Simulation summary

Compound, Symmetry, Case, Method, Remark, Result
"SiO₂(101) (α-cristobalite, 4.9 single silanols/nm²)", -, "band of the scissor of CH2 bonded to C and Mo (one mode per cell) at the reacting site after the step O-MoCl4* + AlEt3 → O-MoEtCl3* + AlEt2Cl (earlier: MoCl5 binds at O-H and loses Cl as HCl), cell covering 1.6 square nanometres", DFT (PBEsol), such values missed their lab check in r2SCAN+rVV10; another conformer than in r2SCAN+rVV10; the product may have lower forms, harmonic vibrational wavenumber ν̃ 1355 cm^-1
amorphous InGaZnO4 with 6.9 OH per nm², -, "band of the bend of OH bonded to two Zn (mixed with the bend of OH bonded to Ga; the higher in wavenumber of 2 such; one mode per cell) at the reacting site before the step O-H* + O-SiH2(NEt2)* → (O)2SiH2* + HNEt2 (earlier: SiH2(NEt2)2 binds at O-H and loses NEt2 as HNEt2), 1.2 nm² cell", rev-vdW-DF2, "such values missed their lab check in r2SCAN+rVV10; one small patch, and a learned potential made the glass", harmonic vibrational wavenumber ν̃ 911 cm^-1
hydroxylated α-Al₂O₃(0001) surface with 15.3 bridging OH groups per nm², -, "band of the skeletal bend at CH bonded to two C and Ru (2 modes per cell) at the reacting site after the step Ru(chd)(CO)3 → Ru(chd)(CO)2* + CO (chd = 1,3-cyclohexadiene), cell covering 1.4 square nanometres", rev-vdW-DF2, such values missed their lab check in r2SCAN+rVV10; the product may have lower forms, intensity-weighted average harmonic wavenumber 585 cm^-1
wurtzite GaN, P63mc, "S on N's site next to a vacancy of N, charge +1, C1 symmetry, local vibrational mode: the 2nd highest of 3, in a phonon gap", PBEsol at r2SCAN's lattice, "its lab check passed, but had no case like this", ω_harm 375 cm^-1
4H-SiC, P6₃mc, "vacancy-magnesium pair (V_C–Mg_Si), 4H polytype, charge -1, Cs symmetry, local vibrational mode: the 2nd highest of 3, mostly of atoms other than the defect's Mg, in a phonon gap", r2SCAN meta-GGA, "its lab check passed, but had no case like this", ω_harm 697 cm^-1; harmonic LVM frequency ω with ¹³C instead of ¹²C at one C neighbor 2.12 Å from the defect Mg atom 692 cm^-1
amorphous Si₃N₄ surface carrying 4.3 × 10¹⁴ NH₂/cm² and 4.3 × 10¹⁴ NH/cm², -, "band of the scissor of NH2 bonded to Si (4 modes per cell) at the reacting site before the step N-H* + HfCl4 → N-HfCl3* + HCl, cell covering 1.2 square nanometres", DFT (PBEsol), "such values missed their lab check in r2SCAN+rVV10; one small patch, and a learned potential made the glass", intensity-weighted average harmonic wavenumber 1481 cm^-1
zinc-blende InP, F-43m, "P on In's site next to S on P's site, charge +1, C3v symmetry, local vibrational mode: the highest of 6 found about its light atoms, 2-fold degenerate", r2SCAN meta-GGA, further local modes may be missing, "ω_harm 387 cm^-1; ω_harm (64-site cell, 1 k-point) 387 cm^-1"
diamond-cubic Ge, Fd-3m, "Sb on Ge's site next to Si on Ge's site, at the measured lattice, charge +1, C3v symmetry, local vibrational mode: the 2nd highest of 2, mainly a stretch of Sb-Si", HSE06 hybrid DFT, -, "ω_harm (64-site cell, 1 k-point) 366 cm^-1"
diamond cubic Si, Fd3̄m, "carbon-sulfur pair (Cᵢ–S_Si), charge +1, Cs symmetry, local vibrational mode: the 2nd highest of 2", r2SCAN meta-GGA, -, "ω_harm 786 cm^-1; ω_harm (64-site cell, 1 k-point) 781 cm^-1; harmonic vibrational wavenumber after ³²S → ³⁴S isotopic substitution at the S atom of the defect 784 cm^-1; harmonic frequency with ¹³C substituted for ¹²C at the defect C atom 761 cm^-1; harmonic vibrational frequency with silicon-30 substituted for silicon-28 at a site 1.89 Å from the defect's carbon atom 784 cm^-1"
Ir(111) with no preadsorbed species, -, "gain peak (mostly the antisymmetric C-H stretch of CH3 bonded to C; the higher in wavenumber of 2 such) in the infrared difference spectrum (after less before, reacting groups only, field normal to the surface, 20 cm-1 line width) of the step ZnEt2 → ZnEt* + Et*, cell covering 1.0 square nanometres", r2SCAN+rVV10, such values missed their lab check in r2SCAN+rVV10; noisy force constants; the product may have lower forms, harmonic vibrational wavenumber ν̃ 3043 cm^-1
hydroxylated (1̄11) surface of monoclinic HfO₂ with 2.3 terminal OH/nm² and 2.3 bridging OH/nm², -, "loss peak (mostly the O-H stretch of OH bonded to Hf) in the infrared difference spectrum (after less before, reacting groups only, field normal to the surface, 20 cm-1 line width) of the step O-H* + Ru(EtCp)(dmpd) → O-Ru(EtCp)* + Hdmpd (dmpd = 2,4-dimethylpentadienyl), cell covering 1.3 square nanometres", r2SCAN+rVV10, such values missed their lab check in r2SCAN+rVV10; the product may have lower forms, harmonic vibrational wavenumber ν̃ 3809 cm^-1
Ru(0001) with no preadsorbed species, -, "band of the bend of CH bonded to two C and Ru (the 5th highest in wavenumber of 6 such; one mode per cell) at the reacting site before the step C5H5* → C5H4* + H* (earlier: Cp is adsorbed alone), cell covering 1.0 square nanometres", r2SCAN+rVV10, such values missed their lab check in r2SCAN+rVV10, harmonic vibrational wavenumber ν̃ 885 cm^-1
bixbyite Y₂O₃, -, "nitrogen-aluminum pair (N_O–Al_Y), charge +4, C1 symmetry, local vibrational mode: the 2nd highest of 6, an asymmetric O-N-O stretch", RPBE at r2SCAN's lattice, "its lab check passed, but had no case like this", ω_harm 906 cm^-1
"Si0.5Ge0.5(100)-(2×1), with one H on each dimer atom", -, "band of the Si-H stretch of SiH bonded to Ge and two Si (mixed with the Si-H stretch of SiH bonded to two Ge and Si; Si-H stretch of SiH bonded to three Ge; one mode per cell), 1.2 nm² cell", DFT (PBEsol), one random arrangement of the alloy, harmonic vibrational wavenumber ν̃ 2092 cm^-1
AlN(101̄0) slab with a single H adsorbed on every top-layer N and a single OH on every top-layer Al, -, "band of the antisymmetric Al-N stretch of NH bonded to three Al (one mode per cell) at the reacting site after the step O-H* + HfCl4 → O-HfCl3* + HCl, cell covering 0.9 square nanometres", DFT (PBEsol), the product may have lower forms, harmonic vibrational wavenumber ν̃ 665 cm^-1
Al(111) with no preadsorbed species, -, "band of the rock of CH2 bonded to C and Ru (mixed with the rock of CH3 bonded to C; twist of CH2 bonded to C and Ru; the lower in wavenumber of 2 such; one mode per cell) at the reacting site after the step Ru(dmbd)(CO)3 → Ru(dmbd)(CO)2* + CO* (dmbd = 2,3-dimethylbutadiene), cell covering 1.1 square nanometres", rev-vdW-DF2, such values missed their lab check in r2SCAN+rVV10; the product may have lower forms, harmonic vibrational wavenumber ν̃ 984 cm^-1